According to DFT (PBEsol), SrCaAsH (Pmmm) has an enthalpy of mixing ΔH_mix from the P4/mmm end members Sr₂AsH and Ca₂AsH of 23.00 meV per atom.